Simulation summary

Calculations on Bi2O3(SeO4) (P21) with r2SCAN yield a crystal density of 6.94 g/cm³, an energy above the lowest-energy combination of other phases of 201 meV atom⁻¹ and an E_coh of 3.49 eV/atom. Calculations on NiV2O5 (C2/c) with r2SCAN+U (remark: not an altermagnet) yield a degree of spin polarisation of a current flowing in the best direction of 0.00 %, a maximum altermagnetic spin splitting of 0.00 eV and a mean altermagnetic band splitting of 0.000 eV. With r2SCAN+U, we obtain for MnFe2IrO6 (No. 2) an average volume per atom of 11 Å3/atom. With r2SCAN+rVV10, we obtain for BiSc3O6 (R-3m) an average volume per atom of 13 Å3/atom. With r2SCAN, we obtain for ScRuMoO6 (No. 113) an energy change from FM to the most stable non-FM ordering of -16 meV per magnetic atom. With PBEsol, we obtain for Ti5Co2AgC5 (No. 51) a crystal density of 6.27 g/cm³, an energy above the lowest-energy combination of other phases of 115 meV atom⁻¹ and a DOS at the Fermi level of 0.40 per eV per atom. Calculations on Ti2RuO (No. 123) with r2SCAN yield a net magnetic moment μ of 0.0 μB per atom. Calculations on Sr2MgAlN3 (C2/c) with r2SCAN yield a net magnetic moment μ of 0.0 μB per atom. Calculations on YZrCo4 (No. 216) (double counting: fixed, bands: pbesol, kelvin: 600) with PBEsol+DMFT at 600 K with a fixed double counting, paramagnetic yield a DMFT gap in the paramagnetic phase of 0.0 eV, a mass enhancement m*/m from DFT+DMFT of 1.41, a γ per formula unit (DMFT) of 21.1 mJ/(mol K²), a DMFT long-time local moment along one axis in the paramagnetic state, maximum over sites of 0.24 μ_B and a max. local √⟨m_z²⟩ (DMFT) of 1.47 μ_B. Calculations on YV6W (No. 139) with r2SCAN yield a formation energy from the elements of 0.3 eV/atom. Calculations on FrK2As (No. 225) with PBEsol yield a formation energy from the elements of -0.3 eV/atom. Calculations on CaNi3GeO8 (R-3m) with r2SCAN yield a formation energy from the elements of -1.6 eV/atom. Calculations on vanadium pentoxide (No. 11) with r2SCAN+rVV10 yield a modulus of rigidity of 37 GPa and a Young's modulus of 93 GPa. With r2SCAN, we obtain for Fe4AlGeO8 (No. 198) an average volume per atom of 10 Å3/atom. With r2SCAN+U, we obtain for ZnWO3 (Fddd) a max. atomic moment of 0.63 μ_B and a μ_0M of 0.00 T. With r2SCAN, we obtain for the (116) face of CrRu4Ga3 (No. 139) a surface formation energy of 2.2 J/m^2. With a photovoltaic cell's simulation (drift-diffusion, with HSE06's gap and AMSET on r2SCAN's bands), we obtain for Ca2AsI (No. 166) (light: 450, lifetime: 1, gap: HSE06, bands: semilocal) a PCE under a 450 nm laser of 49.6 %, an open-circuit voltage (V_OC) at a laser wavelength of 450 nm of 1.70 V, a short-circuit responsivity under a 450 nm laser of 356 mA/W and a fill factor under 450 nm laser illumination of 82 %. Calculations on Fe3ScRh2O9 (No. 193) with r2SCAN+U yield a magnetization allowing for noncollinear spins of 0.00 T and a net magnetization per magnetic atom after relaxation of the spin directions of 0.00 μ_B. With r2SCAN, we obtain for ThFeSi3 (No. 107) a B_0 of 135 GPa. Calculations on TaNi3CuZn2Al (No. 129) with r2SCAN yield a modulus of rigidity of 61 GPa and a Young's modulus of 165 GPa. Calculations on LaNbSn2 (No. 38) with r2SCAN yield a crystal density of 7.23 g/cm³, an energy above the lowest-energy combination of other phases of 66 meV atom⁻¹, an E_coh of 4.77 eV/atom and a DOS at the Fermi level of 0.59 per eV per atom. With r2SCAN, we obtain for Ca3NbO5 (No. 14) an average volume per atom of 13 Å3/atom. Calculations on ScGe3N5 (P63/mmc) with r2SCAN yield an average volume per atom of 10 Å3/atom. With r2SCAN, we obtain for the (130) face of Ti4CuO2 (No. 63) a WF of 3.5 eV.